Calculated properties

formula; symmetry; theory; result
Zr6ZnGa5; Immm, #71; r²SCAN; "interband imaginary permittivity ε″ at 0.5 eV 23; interband imaginary permittivity ε″ at 0.75 eV 25; interband imaginary permittivity ε″ at 1 eV 20; interband imaginary permittivity ε″ at 1.25 eV 18; interband imaginary permittivity ε″ at 1.5 eV 21; interband imaginary permittivity ε″ at 2 eV 18"
Rh2CrGa; P4/mmm, #123; r²SCAN; enthalpy of formation -0.5 eV atom⁻¹
ThFe2Ge2; I4/mmm, #139; r²SCAN; enthalpy of formation -0.4 eV atom⁻¹
Rb3P2Br9; P-3m1, #164; r²SCAN+rVV10; "in-plane (ab) hole effective mass 2.2 m0; hole mass parallel to the c-axis 0.39 m0"
Ni3Cu3Zn2; Pmmm; r²SCAN; "average QTAIM atomic volume of Ni 11.6 Å^3; average QTAIM atomic volume of Cu 11.4 Å^3; average QTAIM atomic volume of Zn 10.9 Å^3"
Mn2GaN; P6_3/mmc, #194; r²SCAN; "minimum Mn–N interatomic distance 2.04 Å; minimum Mn–Ga interatomic distance 2.69 Å"
Cs2PbCu2Cl6; C2/m, #12; r²SCAN + spin-orbit coupling; "hole-band spin splitting 0.00 meV; linear spin-splitting coefficient for holes 0.00 eV Å; SOC-induced conduction-band spin splitting 0.00 meV; linear spin-splitting coefficient of the conduction band 0.00 eV Å"
NbCr3Ga2C2; P3m1, #156; r²SCAN; "4d-projected local density of states at the Fermi level per eV per niobium atom 0.54; 3d-projected local density of states at the Fermi level per eV per chromium atom 0.36; 4s-projected local density of states at the Fermi level per eV per gallium atom 0.014; 4p-projected local density of states at the Fermi level per eV per gallium atom 0.13; 2p-projected local density of states at the Fermi level per eV per carbon atom 0.074"